First-principles data

CuAuSn intermetallic (I4/mmm) was studied in r2SCAN + Boltzmann transport (remark: this method missed its lab check), where its electrical resistivity due to phonon scattering at 295 K, current along a equals 9.21 μΩ·cm, its phonon-limited electrical resistivity along c at 295 K equals 15.3 μΩ·cm and its direction-averaged phonon-limited resistivity at 295 K equals 10.6 μΩ·cm.

Ni$_2$Ga$_3$ intermetallic (P$\bar{3}$m1) was studied in PBEsol + Boltzmann transport (remark: the same calculation in r2SCAN missed its lab check), where its electrical resistivity due to phonon scattering at 295 K, current along a equals 6.33 μΩ·cm, its phonon-limited electrical resistivity along c at 295 K equals 9.22 μΩ·cm and its direction-averaged phonon-limited resistivity at 295 K equals 7.07 μΩ·cm.

Within PBEsol + Boltzmann transport, L21 ScNi$_2$Ga (remark: the same calculation in r2SCAN missed its lab check; the phonons aren't converged) is found to have a phonon-limited electrical resistivity at 295 K of 19.4 μΩ·cm, a phonon-limited electrical resistivity at 373 K of 24.6 μΩ·cm and a phonon-limited electrical resistivity at 673 K of 44.2 μΩ·cm.

C15 HfW2 (Fd-3m) was studied in r2SCAN + Boltzmann transport with electron-phonon scattering (remark: this method missed its lab check), where its phonon-limited electrical resistivity at 295 K equals 10.4 μΩ·cm and its carrier mean free path of the electrons at 295 K, as the ρλ product over the electron-phonon resistivity equals 15.4 nm.

β-zirconium monosilicide was studied in r2SCAN + Boltzmann transport (remark: this method missed its lab check), where its electrical resistivity due to phonon scattering at 295 K, current along a equals 14.5 μΩ·cm, its ρ$_b$(295 K), phonon-limited equals 14.0 μΩ·cm, its phonon-limited electrical resistivity along c at 295 K equals 10.9 μΩ·cm and its direction-averaged phonon-limited resistivity at 295 K equals 12.9 μΩ·cm.

CsCl-type TiRe was studied in r2SCAN+SOC + Boltzmann transport (remark: the same calculation in r2SCAN missed its lab check), where its phonon-limited electrical resistivity at 295 K equals 6.86 μΩ·cm, its phonon-limited electrical resistivity at 373 K equals 9.03 μΩ·cm and its phonon-limited electrical resistivity at 673 K equals 17.2 μΩ·cm.

CsCl-type ScAl was studied in RPBE + Boltzmann transport with electron-phonon scattering (remark: the same calculation in r2SCAN missed its lab check), where its phonon-limited electrical resistivity at 295 K equals 16.8 μΩ·cm and its carrier mean free path of the electrons at 295 K, as the ρλ product over the electron-phonon resistivity equals 11.6 nm.

Within PBEsol + Boltzmann transport with electron-phonon scattering, beta-MgPd3 (Pm-3m) (remark: the same calculation in r2SCAN missed its lab check) is found to have a phonon-limited electrical resistivity at 295 K of 9.01 μΩ·cm and a carrier mean free path of the electrons at 295 K, as the ρλ product over the electron-phonon resistivity of 8.36 nm.